CsCrS2 in Immm, AFM, alternating (100) planes
functional: PBEsol
net moment: 0.00 μB/atom

CaCoPtSi2 in I-4m2
functional: PBEsol
net moment: 0.05 μB/atom

Sc8Mn3SnN2 in Amm2, at the lattice parameters of Sc8SnGe3N2
functional: r²SCAN
net moment: 0.59 μB/atom

Fe5Co5PtNi in Imm2, -0.5% biaxial strain parallel to (001)
functional: PBEsol
net moment: 1.93 μB/atom